{"formula": "rhombohedral Bi2Te3", "sg": "R-3m", "case": "Ti_Bi center", "xc": "hybrid DFT (HSE06)", "remark": "unreliable, as a larger cell changes the relaxation energy greatly; this method missed its lab check on levels", "relaxation energy (electron capture at charge +1) [eV]": 0.20, "mean phonon energy (electron capture at charge +1) [meV]": 15}